ordered Si0.5Ge0.5 (P6_3/mmc, #194) was studied in r2SCAN, where its density equals 4.701 g/cm³, its mean distance to the nearest neighbour equals 2.612 Å, its lattice constant a equals 3.765 Å, its lattice constant c equals 5.795 Å and its shortest distance from Si to another atom equals 2.612 Å.